DFT results

DFT-PBEsol predicts that neutral Si_Sn (site 1 of 2) in tin silicide (SnSi6) (space group Cm, #8) (42-atom cell) has a computed gap between filled and empty levels of 0.000 eV.